{"compound": "wurtzite aluminum phosphide", "method": "DD-r²SCANH", "difference between the lowest direct and fundamental band gaps (E_dir − E_g) in DD-r2SCANH [eV]": 0.63}
{"compound": "beta-Na2ThF6", "method": "r2SCAN", "static dielectric constant": 14.5}